Simulation summary

r2SCAN+rVV10 run on TaNbGe2As6 (space group C2/m) finished: atomic volume = 19.0 Å³ per atom
r2SCAN+rVV10 run on NaHgAs (space group Cmcm) finished: atomic volume = 25.8 Å³ per atom